1. V2Rh3 (Immm), at 12 GPa: r²SCAN (remark: without LO-TO splitting) top zone-centre optical mode 288 cm^-1
2. RbInSe (Cmcm), +2% uniaxial strain along [010]: GGA-PBEsol (remark: without LO-TO splitting) top zone-centre optical mode 177 cm^-1